Ag2Sb [C2/c]
functional: DFT-r2SCAN
volume: 21 Å³ per atom